First-principles data

ordered Hf0.5Zr0.5Ni2 [No. 216] / TM / enthalpy of formation: -0.44 eV/atom
Ti4Pt [R-3m] / DFT (r2SCAN) / enthalpy of formation: -0.49 eV/atom